DFT results

Q: What does r²SCAN give for Sc$_{5}$HfC$_{4}$ [C2/m, no. 12]?
A: The compression modulus is 119 GPa.

Q: What does r²SCAN give for CaMgPd$_{2}$Ga$_{2}$ [P$\bar{3}$m1, no. 164]?
A: The compression modulus is 73 GPa.

Task: estimate the r²SCAN result for Pd2As2O7 [C2/c].
Answer: compression modulus 55 GPa

Q: What does r2SCAN+rVV10 give for Ge$_{2}$AsTe$_{6}$ [C2/c, no. 15]?
A: The compression modulus is 36 GPa.

Task: estimate the r²SCAN result for lanthanum yttrium oxide [Ibca, no. 73].
Answer: compression modulus 133 GPa

Task: estimate the r²SCAN result for La$_{2}$NiGe$_{3}$ [Fmmm, no. 69].
Answer: compression modulus 88 GPa

Task: estimate the r²SCAN result for LaBi2O4Se [P4/mmm].
Answer: compression modulus 59 GPa

Task: estimate the r²SCAN result for YIr$_{3}$B$_{2}$ [P6/mmm, no. 191].
Answer: compression modulus 264 GPa

Q: What does r²SCAN give for LaAu$_{2}$Al$_{5}$ [Immm, no. 71]?
A: The compression modulus is 102 GPa.

Task: estimate the r2SCAN+U result for Mn2SnV3(PO4)6 [P1].
Answer: compression modulus 143 GPa

Task: estimate the r2SCAN+rVV10 result for BiAs3 [R-3m].
Answer: compression modulus 41 GPa

Task: estimate the r²SCAN result for ThRh$_{2}$B$_{2}$C [I4/mmm, no. 139].
Answer: compression modulus 230 GPa

Q: What does r²SCAN give for L12 WCo$_{3}$?
A: The compression modulus is 294 GPa.

Q: What does r²SCAN give for SrPt3O6 [Cmmm]?
A: The compression modulus is 201 GPa.

Task: estimate the r²SCAN result for Y$_{2}$FeSn$_{4}$ [Amm2, no. 38].
Answer: compression modulus 67 GPa

Q: What does r²SCAN give for Hf$_{2}$MnCo [P4/mmm, no. 123]?
A: The compression modulus is 165 GPa.

Q: What does r2SCAN+U give for FeSn3(PO4)6 [R3]?
A: The compression modulus is 52 GPa.

Q: What does r2SCAN+U give for Al$_{2}$VF$_{9}$ [P$\bar{3}$m1, no. 164]?
A: The compression modulus is 128 GPa.

Q: What does r2SCAN+U give for Ni2V2O7 [C2/m]?
A: The compression modulus is 134 GPa.

Q: What does r²SCAN give for ScAgAuZn [F$\bar{4}$3m, no. 216]?
A: The compression modulus is 111 GPa.

Q: What does r²SCAN give for MnIrSi [P$\bar{6}$2m, no. 189]?
A: The compression modulus is 201 GPa.

Q: What does r²SCAN give for Zr$_{3}$NiPt$_{2}$Zn$_{3}$ [P$\bar{6}$2m, no. 189]?
A: The compression modulus is 154 GPa.

Task: estimate the r²SCAN result for Sr$_{2}$Ag$_{6}$Zn [P$\bar{3}$m1, no. 164].
Answer: compression modulus 59 GPa

Task: estimate the r²SCAN result for Y$_{2}$RuRhAl [Imm2, no. 44].
Answer: compression modulus 114 GPa